r²SCAN on HSE06 geometries gives vanadium incorporated on the Ti sublattice in anatase (titanium dioxide) (charge 0, spin 1/2, about Cs symmetry, nucleus: V with 6 O at 1.77 to 2.08 Å, part of the defect and with the most spin) (remark: transition-metal guests' couplings missed their lab check; the orbital term is left out, and may be large) an A_iso(⁵¹V) of -103 MHz and an A_dip(⁵¹V) (A∥ = A_iso + 2A_dip) of -100 MHz.
r²SCAN on HSE06 geometries gives vanadium incorporated on the Ga sublattice in IGZO (P2/m, no. 10) (Ga and Zn ordered in rows, charge 0, spin 1, about Cs symmetry, nucleus: V with 5 O at 1.89 to 2.14 Å, part of the defect and with the most spin) (remark: transition-metal guests' couplings missed their lab check; the orbital term is left out, and may be large) an A_iso(⁵¹V) of -90.6 MHz and an A_dip(⁵¹V) (A∥ = A_iso + 2A_dip) of 32.8 MHz.
HSE06 gives a F interstitial next to vanadium incorporated on the Si sublattice in 4H-silicon carbide (P63mc, no. 186) (4H polytype, charge -1, spin 1/2, on the hexagonal site of Si, about Cs symmetry, nucleus: V with 1 F at 1.89 Å and 4 C at 1.99 to 2.03 Å, part of the defect and with the most spin) (remark: transition-metal guests' couplings missed their lab check; a mean over unlike nuclei or directions; the orbital term is left out, and may be large) an A_iso(⁵¹V) of -70.1 MHz and an A_dip(⁵¹V) (A∥ = A_iso + 2A_dip) of -91.3 MHz.